{"compound": "HfTi3AlN3", "space_group": "P-6m2", "system": "+1% uniaxial strain along [11-20]", "method": "PBEsol", "mean transverse strain [%]": -0.219}
{"compound": "Co", "space_group": "Fm-3m", "system": "+2.4% biaxial strain in the (001) plane, other dimensions held", "method": "PW91", "magnetic moment [μB per atom]": 1.68, "observed": "unstrained Co (fcc, Fm-3m): saturation moment per atom = 1.7 μB (bulk phase value)"}
{"compound": "ScZrRu3Ni3 intermetallic", "space_group": "No. 115", "system": "+1.6% [110] uniaxial strain", "method": "LDA (VWN)", "calculated band gap [eV]": 0.00}
{"compound": "indium aluminum tin phosphide InAlSn4P2", "space_group": "No. 187", "method": "r2SCAN", "calculated band gap [eV]": 0.00}
{"compound": "GeSiO4", "space_group": "P21/c", "system": "+2% uniaxial strain along [001]", "method": "PBEsol", "hole mass (harmonic mean over directions) [m_e]": 1.319, "energy relative to the unstrained cell [meV/atom]": 3.012, "uniaxial stress, positive in tension [GPa]": 5.508}
{"compound": "Pb2CdFeO4", "space_group": "Pmmm", "method": "PBEsol", "density of states within about 0.2 eV of the Fermi level [states/eV per atom]": 0.293, "spin polarisation near the Fermi level [%]": -66.24, "largest spin moment on one atom [μB]": 2.835}
{"compound": "GeO6Si2", "space_group": "No. 5", "system": "+2% [100] uniaxial strain", "method": "PBE", "longest distance from Ge to its first shell of neighbours [Å]": 1.756, "mean transverse strain [%]": -0.369}
{"compound": "Ta2O5", "space_group": "C2/m", "method": "LDA", "remark": "doubtful", "hole mass (harmonic mean over directions) [m_e]": 1.282}